DFT results

MnP-type NiSi in Pnma, no. 62, (100) facet, 7.6 Å film
functional: r2SCAN
N(EF): 0.533 states/eV per atom